Q: What does r²SCAN give for a substitutional hafnium impurity at the strontium site in Sr2Cu4GeAs3 (space group C222) (1 in 6)?
A: The average DOS within approximately ±0.4 eV of the Fermi level is 0.219 states/eV per atom.

Task: estimate the r2SCAN+rVV10 result for a substitutional tantalum impurity at the cobalt site in B2 CoAl (space group Pm-3m) (1 in 16) (remark: doubtful).
Answer: average DOS within approximately ±0.4 eV of the Fermi level 0.393 states/eV per atom, spin polarization P close to the Fermi level 43.57 %, net spin magnetization integrated over the cell 5.871 μ_B and maximum atom-resolved spin moment 0.837 μ_B

Q: What does optB88-vdW give for a substitutional antimony impurity at the nickel site in L12 Ni3Ge (8.33% Sb)?
A: The average DOS within approximately ±0.4 eV of the Fermi level is 0.703 states/eV per atom.

Task: estimate the PBEsol result for a neutral Ru-on-La antisite (site 3 of 3) in La5Ru2Sn (space group Fmmm) (32-atom cell).
Answer: average DOS within approximately ±0.4 eV of the Fermi level 0.863 states/eV per atom

Task: estimate the r2SCAN-L result for ZrNi2Si2 (space group I4/mmm).
Answer: average DOS within approximately ±0.4 eV of the Fermi level 0.607 states/eV per atom

Task: estimate the HSE06 result for a substitutional tin impurity at the aluminum site in inverse perovskite Ce3AlC (1 in 8).
Answer: average DOS within approximately ±0.4 eV of the Fermi level 0.518 states/eV per atom, spin polarization P close to the Fermi level 11.17 %, net spin magnetization integrated over the cell 24.53 μ_B and maximum atom-resolved spin moment 0.896 μ_B

Q: What does revTPSS give for Ta2MoN3 (space group P-6m2)?
A: The average DOS within approximately ±0.4 eV of the Fermi level is 0.343 states/eV per atom.

Task: estimate the HSE06 result for a substitutional tin impurity at the indium site in Sc2Pd4ZnIn (space group R-3m) (1 in 4).
Answer: average DOS within approximately ±0.4 eV of the Fermi level 0.390 states/eV per atom

Task: estimate the HSE06 result for IrAl2O6 (space group P42/mnm).
Answer: average DOS within approximately ±0.4 eV of the Fermi level 0.208 states/eV per atom

Task: estimate the r²SCAN result for a substitutional arsenic impurity at the silicon site in Co2ZrSi2 (space group I4/mmm) (1 in 10).
Answer: average DOS within approximately ±0.4 eV of the Fermi level 0.516 states/eV per atom

Task: estimate the HSE06 result for a substitutional tungsten impurity at the indium site (6-fold site) in In3S4 (space group I41/amd) (1 in 12).
Answer: average DOS within approximately ±0.4 eV of the Fermi level 0.206 states/eV per atom

Q: What does HSE06 give for Zn substituting for Fe in Fe2PtPdSi2 (space group P4mm) (1 in 8)?
A: The average DOS within approximately ±0.4 eV of the Fermi level is 0.298 states/eV per atom, the spin polarization P close to the Fermi level is -7.61 %, the net spin magnetization integrated over the cell is 17.39 μ_B and the maximum atom-resolved spin moment is 2.904 μ_B.

Q: What does r²SCAN give for a neutral Pt-on-Co antisite in Sc2Co3Pt (space group R-3m) (24-atom cell)?
A: The average DOS within approximately ±0.4 eV of the Fermi level is 0.596 states/eV per atom, the spin polarization P close to the Fermi level is -29.94 %, the net spin magnetization integrated over the cell is 12.8 μ_B and the maximum atom-resolved spin moment is 1.663 μ_B.

Task: estimate the PBEsol result for CaRuBN (space group P4/nmm).
Answer: average DOS within approximately ±0.4 eV of the Fermi level 0.520 states/eV per atom

Task: estimate the HSE06 result for the neutral antimony vacancy in Y8SnSb3Te4 (space group R-3m) (32-atom cell).
Answer: average DOS within approximately ±0.4 eV of the Fermi level 0.349 states/eV per atom

Q: What does MS-PBEl give for a neutral Ni-on-Sn antisite in ZrPdNiSn (space group F-43m) (32-atom cell)?
A: The average DOS within approximately ±0.4 eV of the Fermi level is 0.547 states/eV per atom.